DFT results

breaking of the silicon-silicon bond in SiH2(SiH3)-SiH3 (a molecular model of silicon) by HF under aqueous conditions, 2 further explicit waters, etchant at 1 mol/L, associative path / B3LYP-D4/C-PCM (remark: this method missed its lab check) / Gibbs free energy at 25 °C of the upper point relative to the lower point (points taken from the ωB97M-V barrier): 145.2 kJ mol⁻¹
breaking of the Cd-Te bond in a cluster model of CdTe, Cd(OH)(H2O)2-TeH, on reaction with HCl in the aqueous phase, 3 further explicit waters, etchant at 1 mol/L, its parts already together, a path on which the metal first binds the new group / B3LYP-D4/C-PCM (remark: this method missed its lab check; the metal has fewer neighbors than in many solids, so may react far more easily than its film; the metal may hold too few waters; ωB97M-V's barriers on metals are below measured ones) / Gibbs free energy at 25 °C of the upper point relative to the lower point (points taken from the ωB97M-V barrier): 69.8 kJ mol⁻¹